Calculated properties

With r2SCAN, we obtain for HfWO4(100) surface (I41md, #109) (10.2 Å thick) a N(E) within ~0.2 eV of E_F of 0.273 states/eV per atom.

With PET-MAD-S 1.6 (machine-learned potential), we obtain for Hf2CSb(11-20) surface (R-3m, #166) (6.8 Å thick) a surface energy per unit area of 2.01 J m⁻².